First-principles data

Ge₃Si₂C [P3m1]
functional: GFN1-xTB (tight binding)
remark: without LO-TO splitting
ω_max(Γ): 487 cm^-1

InAl₃Sb₃As [P3m1]
functional: r²SCAN
density: 4.532 g/cm³
mean nearest-neighbour distance: 2.621 angstrom
unit-cell parameter a: 4.334 angstrom
c: 14.33 angstrom
mean distance between the antimony site and the 4 closest atoms: 2.701 angstrom